| compound | case | functional | remark | result |
|---|---|---|---|---|
| low-density SiO2 glass | one CO2 molecule, at the bottleneck of one simulation cell, within a ring of 9 Si and 9 O, centered 2.83 Å from the nearest atom of the unperturbed glass, shortest contact C···O 2.89 Å | transition-state theory on r²SCAN+rVV10 | not checked against measurements; the glass is a bond-switching model; may hold only below about 10^4 Pa; uncertain by an order of magnitude or more; a real film may be far more permeable | log₁₀[P/(mol m⁻¹ s⁻¹ Pa⁻¹)] (that cell, dilute gas, 25 °C) -11.4 |
| porous organosilicate glass (SiCOH) with a CH3:Si ratio of 2:3 (Si27C18O45H54 model) | one HF molecule, at the bottleneck of one simulation cell, centered 2.56 Å from the nearest atom of the unperturbed glass, shortest guest–host contact H···H 1.92 Å | transition-state theory on r²SCAN+rVV10 | not checked against measurements; the glass is a bond-switching model; a lower path may be missing; uncertain by an order of magnitude or more; a real film may be far more permeable | log₁₀[P/(mol m⁻¹ s⁻¹ Pa⁻¹)] (that cell, dilute gas, 200 °C) -11.7; log₁₀[P/(mol m⁻¹ s⁻¹ Pa⁻¹)] (that cell, dilute gas, 400 °C) -12.1 |
| Si4O5N2 with an amorphous structure | one CH4 molecule, bottleneck in one amorphous cell, ringed by 6 Si, 1 N and 5 O atoms, centred 1.97 Å from the closest atom of the unperturbed matrix, shortest contact d(H–N) = 2.04 Å | transition-state theory on r²SCAN+rVV10 | not checked against measurements; a learned potential made the glass; uncertain by an order of magnitude or more; a real film may be far more permeable | log₁₀[P/(mol m⁻¹ s⁻¹ Pa⁻¹)] (that cell, dilute gas, 25 °C) -65.3; log₁₀[P/(mol m⁻¹ s⁻¹ Pa⁻¹)] (that cell, dilute gas, 200 °C) -46.8; log₁₀[P/(mol m⁻¹ s⁻¹ Pa⁻¹)] (that cell, dilute gas, 400 °C) -37.4; log₁₀[P/(mol m⁻¹ s⁻¹ Pa⁻¹)] (that cell, dilute gas, 900 °C) -27.8 |
| a-SiBCN (8 at.% H, Si28B24N54C8H10 supercell) | one triplet O2 molecule | transition-state theory on PBE0-D3(BJ) on r²SCAN+rVV10 geometries | not checked against measurements; the glass is a bond-switching model; the search can miss sites where the gas takes an electron or reacts; may hold only below about 10^5 Pa; for the intact gas, which may also react with the glass; may be too low, as a cell with no path isn't counted; uncertain by an order of magnitude or more; a real film may be far more permeable; in some cells another electronic state may be lower, or the gas reacts beyond the saddle, or counted from a lower form of the glass, or the gas is partly an ion, which semilocal DFT favours, or some of the gas's spin passes to the glass | log10 of the permeability coefficient in mol/(m·s·Pa) at infinite dilution and 25 °C, median over 4 simulation cells -36.8 |
| H-free amorphous silicon oxycarbide with 9 at.% C (Si42C10O64 model) | one CH4 molecule, in the ring of 12 Si, 1 C and 11 O forming one cell's limiting constriction, whose centre lies 2.7 Å from the nearest atom of the undistorted network, shortest contact 2.16 Å for H···O | transition-state theory on r²SCAN+rVV10 | not checked against measurements; the glass is a bond-switching model; uncertain by an order of magnitude or more; a real film may be far more permeable | log₁₀[P/(mol m⁻¹ s⁻¹ Pa⁻¹)] (that cell, dilute gas, 200 °C) -15.1; log₁₀[P/(mol m⁻¹ s⁻¹ Pa⁻¹)] (that cell, dilute gas, 400 °C) -14.8; log₁₀[P/(mol m⁻¹ s⁻¹ Pa⁻¹)] (that cell, dilute gas, 900 °C) -14.3 |
| amorphous SiO2 with one OH group per six Si atoms (Si36O75H6 model) | one NH3 molecule | transition-state theory on r²SCAN+rVV10 | not checked against measurements; the glass is a bond-switching model; may hold only below about 10^-1 Pa; uncertain by an order of magnitude or more; a real film may be far more permeable; in some cells what the saddle joins is unconfirmed, or the barrier is only a lower bound for its path, or a lower path may be missing, or one of the path's saddles is unconfirmed, so the barrier may be too low | log10 of the permeability coefficient in mol/(m·s·Pa) at infinite dilution and 25 °C, median over 5 simulation cells -22.3 |
| amorphous SiOCN with 11% H (modelled as Si40O40N18C10H14) | one HCl molecule | transition-state theory on PBE0-D3(BJ) on r²SCAN+rVV10 geometries | not checked against measurements; the glass is a bond-switching model; for the intact gas, which may also react with the glass; uncertain by an order of magnitude or more; a real film may be far more permeable | log10 of the permeability coefficient in mol/(m·s·Pa) at infinite dilution and 200 °C, median over 5 simulation cells -26.3; log10 of the permeability coefficient in mol/(m·s·Pa) at infinite dilution and 400 °C, median over 5 simulation cells -23.0 |
| Si32C16O48H32 model of organosilicate glass (SiCOH) in which one bridge in four is CH2 | one Ne atom, one cell's bottleneck, 8 Si/2 C/6 O ring, center 1.51 Å from nearest pristine-glass atom, min. contact 2.34 Å (Ne–H) | transition-state theory on r²SCAN+rVV10 | not checked against measurements; the glass is a bond-switching model; uncertain by an order of magnitude or more; a real film may be far more permeable | log₁₀[P/(mol m⁻¹ s⁻¹ Pa⁻¹)] (that cell, dilute gas, 25 °C) -16.4; log₁₀[P/(mol m⁻¹ s⁻¹ Pa⁻¹)] (that cell, dilute gas, 200 °C) -15.2; log₁₀[P/(mol m⁻¹ s⁻¹ Pa⁻¹)] (that cell, dilute gas, 400 °C) -14.6 |